5-layer WS2 slab with the stacking sequence AbA-BaB-AbA-BaB-AbA, anion positions in capital letters, lowest atomic plane first
functional: rev-vdW-DF2
remark: not checked against measurements
out-of-plane distance between the interfacial atomic planes of layers 1 and 2 from the bottom: 3.056 Å
out-of-plane distance between the interfacial atomic planes of layers 2 and 3 from the bottom: 3.055 Å
out-of-plane distance between the interfacial atomic planes of layers 3 and 4 from the bottom: 3.055 Å
out-of-plane distance between the interfacial atomic planes of layers 4 and 5 from the bottom: 3.056 Å

5-layer stack of BN in Ab Ba Cb Ba Ab stacking, anion positions in capital letters, lowest atomic plane first
functional: LDA
remark: not checked against measurements
out-of-plane distance between the interfacial atomic planes of layers 1 and 2 from the bottom: 3.253 Å
out-of-plane distance between the interfacial atomic planes of layers 2 and 3 from the bottom: 3.230 Å
out-of-plane distance between the interfacial atomic planes of layers 3 and 4 from the bottom: 3.230 Å
out-of-plane distance between the interfacial atomic planes of layers 4 and 5 from the bottom: 3.253 Å